Computed values

Compound, Symmetry, Case, Functional, Remark, Result
Sr3La3Si4, "C2, No. 5", "neutral v_Si defect (site 2 of 3), 30-atom supercell, elemental reference states", r2SCAN+SOC, doubtful: it includes the strain energy of another functional's geometry, E_f 2.0 eV
Cd4ZnTe5, "I-4, No. 82", "(100) surface, 20.2 Å slab", N12-SX, -, EA 3.9 eV
Sr3Pt4Zn4, "I-42m, No. 121", "neutral v_Zn defect, 33 atoms/cell", GGA-PBEsol, -, average DOS within approximately ±0.4 eV of the Fermi level 0.372 states/eV per atom
MgYAu2Zn2, "P-3m1, No. 164", -, PET-MAD-S 1.6 (machine-learned potential), -, elastic modulus C44 27.88 GPa; Poisson's ratio (Voigt–Reuss–Hill average) 0.323; vL (polycrystal) 3.736 km/s; transverse wave speed cT in a polycrystalline solid 1.911 km/s; Debye temperature derived from elastic moduli 239.4 K
NiV2S4, C2/m, "(001) surface, 5.2 Å film", HSE, doubtful: it includes the strain energy of another functional's geometry, surface energy 1.5 J/m^2
CsCaAt3, "Cmcm, No. 63", "I_At defect (4-fold site), doped with 16.7% iodine", r²SCAN, -, lattice parameter a 4.782 Å; cell parameter along the b axis 16.31 Å; unit cell dimension c 12.28 Å; ⟨d⟩ from the doped site to its 2 NNs 3.140 Å; relative change in volume per atom -0.993 %
MgPt2In, "P4/mmm, No. 123", "Ag_Pt defect, 1/16 substitution", GGA-PBEsol, -, average DOS within approximately ±0.4 eV of the Fermi level 0.325 states/eV per atom
BaInCrF6, "P3m1, No. 156", "neutral In_Ba defect, 54 atoms/cell", r²SCAN, -, average outward breathing displacement of the defect's nearest neighbours 0.126 Å; max. displacement of host atoms 0.305 Å
Y2ScInN4, "C2/m, No. 12", "Mg_In defect, 1/4 substitution", HSE, -, calculated largest Eg near the Fermi energy 1.798 eV; calculated gap between the highest occupied and lowest unoccupied levels 0.000 eV
MgSc2Zn, "P4mm, No. 99", "neutral v_Mg defect, 32-atom supercell, elemental reference states", PET-OMat-S (machine-learned potential), -, E_f 1.5 eV
La3Pt4Ge2, C2/m, "(010) surface, 8.6 Å film", GGA-PBEsol, -, surface energy 1.3 J/m^2
B4P3As, Amm2, "neutral B vacancy (next to 1 As and 3 P), 32-atom cell", r²SCAN, "doubtful: the moment doesn't fit the electron count, so bands are partly filled on this k-mesh", net spin magnetisation per cell 1.227 μB; maximum site-projected spin moment 0.191 μB
MgCo4Ge6, I-42m, "(001) surface, 12.9 Å film", r²SCAN, -, surface energy 1.4 J/m^2
Ti2CoGa, "P4/mmm, No. 123", "(110) surface, 3.9 Å slab", r²SCAN, -, electron work function 4.1 eV
NbFeS5, "P2_1/m, No. 11", -, rVV10, doubtful: the cell's symmetry or starting geometry may have kept it from a lower structure, spin polarization near the Fermi level 8.96 %; maximum site-projected spin moment 0.569 μB
Au2Zn2In, "I4/mmm, No. 139", -, r²SCAN, -, lattice parameter a 3.734 Å; unit cell dimension c 13.17 Å
Ca5Ge3, "I4/mcm, No. 140", "Al_Ge defect (9-fold site), 1/12 substitution", r2SCAN+SOC, -, average DOS within approximately ±0.4 eV of the Fermi level 0.406 states/eV per atom
CeMnNi4, "F-43m, No. 216", "Sm_Ce defect, 1/4 substitution", GGA-PBEsol, -, ΔE_sub 0.9 eV
Hf2Nb2CN3, "P2/m, No. 10", "(110) surface, 8.0 Å slab", HISS, doubtful: it includes the strain energy of another functional's geometry, surface energy 2.2 J/m^2
Nb2Co7, "C2/m, No. 12", "(001) surface, 11.7 Å slab", HSE, -, maximum site-projected spin moment 1.949 μB
YPt5Al2, "Fmmm, No. 69", -, r²SCAN, -, average DOS within approximately ±0.4 eV of the Fermi level 0.223 states/eV per atom
RuO3, "P6_322, No. 182", "(11-20) surface, 7.1 Å slab", MACE-MPA-0 (machine-learned potential), -, surface energy 0.0 J/m^2
Ru7CoAl8, "Cmmm, No. 65", "neutral Co_Al defect (next to 8 Ru), 32-atom supercell, elemental reference states", SevenNet-0 (machine-learned potential), -, E_f 2.2 eV
Rb2MnF5, "P4/mmm, No. 123", -, GGA-PBEsol, not the ground state, E_form -2.7 eV atom⁻¹